formula  symmetry  theory  surface energy γ [J m⁻²]  electron work function [eV]
Sc3Fe2Si3  Cmcm  r²SCAN, for its lowest face  1.32  3.22
Ba3CaZn2  P4mm  r²SCAN+rVV10, for its lowest face  0.35  2.70
HfGeSe  P4/nmm, #129  r²SCAN, for its lowest face  0.27  4.69
ZnSnBiAs  R3m, #160  r²SCAN+rVV10, for its lowest face  0.47  4.75
PdCu₇  Fm-3m, #225  r²SCAN, for its lowest face  1.55  4.81
SnSb₃  R-3m, #166  r²SCAN+rVV10, for its lowest face  0.37  4.73
Mg2Rh3Sb  P-3m1  r²SCAN, for its lowest face  1.35  4.41
LaCoGe  P4/nmm, #129  r²SCAN, for its lowest face  0.43  2.00